Crystal, System, Functional, Remark, Result
low-density a-InGaZnO₄ (ρ = 5.53 g/cm³), "O atom (neighbours Ga at 1.84 Å (which has 4 O), Ga at 1.85 Å (4 O), In at 2.17 Å (3 O); 2.86 Å from the defect) at an O vacancy holding one H (charge 0; as H on metal; the missing O was bonded to 4 In; nearest metals In at 2.2 Å, In at 2.3 Å, In at 2.6 Å, In at 2.7 Å and Ga at 3.6 Å)", LAK on r²SCAN geometries, a learned potential made the glass; this form is never the stable one in HSE06, s-projected atomic spin population (PAW sphere) 0.012 electrons; l = 1 projected spin population in the atom's PAW augmentation sphere 0.062 electrons
amorphous In-Ga-Zn-O (In:Ga:Zn = 1:1:2), "Ga atom (neighbours O at 1.81, 1.83 and 1.83 Å; nearest metal Zn at 2.91 Å; 1.77 Å from the defect) with the most spin in its sphere at an O vacancy with one H 4.0 Å away (charge 0; as H on metal; the missing O was bonded to 2 In and 2 Zn; the metals nearest to the vacant site are Ga at 1.8 Å, In at 2.0 Å, Zn at 2.1 Å, Zn at 2.8 Å and Zn at 3.3 Å)", LAK on r²SCAN geometries, a learned potential made the glass; this form is never the stable one in HSE06, s-projected atomic spin population (PAW sphere) 0.043 electrons; l = 1 projected spin population in the atom's PAW augmentation sphere 0.073 electrons; l = 2 spin population in the atom's PAW augmentation sphere 0.015 electrons
amorphous In-Ga-Zn oxide (In:Ga:Zn = 2:1:2), "O atom (neighbours Zn at 1.91 Å (which has 3 O), In at 2.23 Å (6 O), In at 2.24 Å (6 O); 2.44 Å from the defect) at an O vacancy with one H 3.3 Å away (charge 0; as H on metal; the missing O was bonded to 1 In, 1 Ga and 1 Zn; the metals nearest to the vacant site are In at 1.7 Å, Zn at 2.1 Å, In at 2.2 Å, Ga at 3.4 Å and In at 3.5 Å)", r²SCAN, a learned potential made the glass; this form is never the stable one in HSE06, s-projected atomic spin population (PAW sphere) 0.003 electrons; l = 1 projected spin population in the atom's PAW augmentation sphere 0.050 electrons
amorphous Ga-Zn oxide (Ga:Zn = 1:2), "O atom (neighbours Ga at 1.95 Å (which has 3 O), Zn at 1.97 Å (4 O), Zn at 1.99 Å (4 O), Zn at 2.03 Å (3 O); 2.3 Å from the defect) at an O vacancy with one H 2.1 Å away (charge 0; as H on metal; the missing O was bonded to 1 Ga and 3 Zn; the metals nearest to the vacant site are Ga at 1.7 Å, Zn at 2.1 Å, Zn at 2.4 Å, Zn at 2.4 Å and Zn at 3.3 Å)", HSE06 on r²SCAN geometries, a learned potential made the glass; it may ionize in a larger cell; this form is never the stable one in HSE06, s-projected atomic spin population (PAW sphere) 0.012 electrons; l = 1 projected spin population in the atom's PAW augmentation sphere 0.046 electrons
amorphous Ga-Zn mixed oxide with a molar Ga-to-Zn ratio of 5:1, "O atom (neighbours Ga at 1.82 Å (which has 3 O), Ga at 1.91 Å (5 O), Zn at 1.97 Å (5 O); 2.67 Å from the defect) at an O vacancy with one H 2.5 Å away (charge 0; as H on metal; the missing O was bonded to 2 Ga and 1 Zn; the metals nearest to the vacant site are Ga at 1.7 Å, Ga at 1.8 Å, Zn at 2.4 Å, Ga at 2.9 Å and Ga at 3.1 Å)", r²SCAN, a learned potential made the glass; this form is never the stable one in HSE06, s-projected atomic spin population (PAW sphere) 0.003 electrons; l = 1 projected spin population in the atom's PAW augmentation sphere 0.062 electrons
amorphous In-Ga-Zn oxide (In:Ga:Zn = 2:1:1), "In atom (neighbours O at 2.03, 2.13, 2.14, 2.17 and 2.23 Å; nearest metal Ga at 3.10 Å; 4.31 Å from the defect) at an O vacancy with one H 3.2 Å away (charge 0; as H on metal; the missing O was bonded to 2 Ga and 1 Zn; the metals nearest to the vacant site are Ga at 1.8 Å, In at 1.9 Å, Zn at 1.9 Å, Ga at 3.2 Å and Ga at 3.3 Å)", LAK on r²SCAN geometries, a learned potential made the glass; this form is never the stable one in HSE06, s-projected atomic spin population (PAW sphere) 0.002 electrons; l = 1 projected spin population in the atom's PAW augmentation sphere 0.001 electrons; l = 2 spin population in the atom's PAW augmentation sphere 0.000 electrons
amorphous Ga-Zn oxide (Ga:Zn = 1:1), "O atom (neighbours Ga at 1.82 Å (which has 4 O), Ga at 1.85 Å (3 O), Zn at 1.90 Å (4 O); 3.31 Å from the defect) at an O vacancy holding one H (charge 0; as H on metal; the missing O was bonded to 3 Ga; nearest metals Ga at 1.9 Å, Ga at 2.0 Å, Ga at 2.4 Å, Zn at 2.9 Å and Zn at 3.4 Å)", LAK on r²SCAN geometries, a learned potential made the glass; it may ionize in a larger cell; this form is never the stable one in HSE06, s-projected atomic spin population (PAW sphere) 0.011 electrons; l = 1 projected spin population in the atom's PAW augmentation sphere 0.036 electrons